Calculated properties

According to r²SCAN, Al on Ga's site next to Zn on Ga's site in beta-Ga2O3 [C2/m] (charge -1, on the Ga site with 6 O at 1.94 to 2.07 Å, atom: Al with 6 O at 1.84 to 2.03 Å, part of the defect) has a ground-state partial charge on aluminum from Bader analysis of 2.53 e.

At the r²SCAN+rVV10//rev-vdW-DF2 level, CCH2CC(O)O on Ir(100) (remark: the same calculation in rev-vdW-DF2 missed its lab check) shows a ΔEf (vs. CH4(g), H2O(g), H2(g)) of 4.42 eV.

According to r²SCAN, an O atom (bonded to 1 In and 2 Ga; 2.43 Å from the defect) at an O vacancy holding two H (charge +2; as one H on metal and a hydroxyl; the missing O was bonded to 1 In, 1 Ga and 1 Zn; nearest metals Zn at 1.9 Å, Ga at 1.9 Å, In at 2.3 Å, Ga at 3.3 Å and In at 3.7 Å) in amorphous In-Ga-Zn oxide (In:Ga:Zn = 3:2:1) (remark: such values missed their lab check; a learned potential made the glass) has a ¹⁷O C_Q of 5.76 MHz and an electric field gradient asymmetry parameter of 0.68.

According to PBEsol on HSE06 geometries, nitrogen at the oxygen position complexed with an oxygen-site vacancy in MgO (charge 0, spin 1/2, about C2v symmetry, nucleus: Mg with 1 N at 2.04 Å and 4 O at 2.04 to 2.13 Å, 3.14 Å from the atom with the most spin, mean of 2 alike) has a magnesium-25 quadrupole coupling constant eQV_zz/h of -11.6 MHz and a Voronoi atomic spin population ρ of 0.091 electrons.

According to ωB97M-V/SMD//B3LYP-D4, the aqueous Ge(SiH3)3-OH + HF2⁻ reaction (Ge–O cleavage, SiGe cluster model) (3 extra explicit H2O, [etchant] = 1 M, associative pathway) (remark: this method missed its lab check) has a Gibbs free energy of association of the separated reactants into the reactant complex at 25 °C of 19.9 kJ mol⁻¹, a G_rel of the 1st TS (Ge–F formation with 2-fold H transfer, 25 °C, separated reactants as reference) of 46.2 kJ mol⁻¹, a Gibbs energy of the addition intermediate at 25 °C measured from the isolated reactants of 18.5 kJ mol⁻¹ and a product-complex free energy at 25 °C, referenced to the free reactants of -5.7 kJ mol⁻¹.

At the r²SCAN ΔSCF on r²SCAN+rVV10 geometries level, a surface Ru atom (bonded to 9 Ru, and to Hf of the adsorbate; 0.1 Å below the adsorbate-free surface's top heavy atom) beside intact adsorbed Hf(OiPr)4 on adsorbate-free Ru(0001) (adsorption density 0.63 nm⁻²) (remark: its lab check passed, but had no case like this) shows a binding energy of the Ru 3d5/2 photoemission line (zero at the Fermi level, calibrated using one measured line) of 279.48 eV, a binding energy offset of the ruthenium 3d5/2 photoemission peak from the substrate's own peak of -0.52 eV, a Ru 3d5/2 core-level shift excluding final-state screening, relative to the same line of the substrate of -0.57 eV and a core-hole screening contribution to the Ru 3d5/2 BE shift relative to the substrate signal of 0.05 eV.

At the HSE06//r²SCAN+rVV10 level, the reaction NH2(surface) + 1/2 Cl2(g) → Cl(surface) + 1/2 N2(g) + H2(g) on GaN(10-10) with one NH2 on each top Ga and one H on each top N, after 1.0 NH2 per nm² are replaced by Cl (0.99 nm² slab cell) (remark: not checked against measurements) shows an average ΔE of reaction over the coverage range from zero to the present coverage of -1.02 eV.

At the binary-encounter-Bethe (BEB) theory on G0W0 levels//ωB97X-D3(BJ) level, gaseous ZrMe4 (name: tetramethylzirconium) (remark: not checked against measurements) shows a maximum total EI cross section of 19.2 Å² and an electron kinetic energy at the ionisation cross-section peak (E_peak) of 68 eV.